Computed values

monoclinic ZrO<sub>2</sub> (space group P2<sub>1</sub>/c), La-on-Zr substitution, charge +1, spin 1, about C1 symmetry, nucleus: Zr with 7 O at 2.05 to 2.21 Å, 2.05 Å from the atom with the most spin
functional: DFT-HSE06
remark: a lower, rearranged state exists; the isotropic part is numerically unsure by about 3 MHz; the isotropic part lacks core polarization
isotropic component of the ⁹¹Zr hyperfine tensor: 6.89 MHz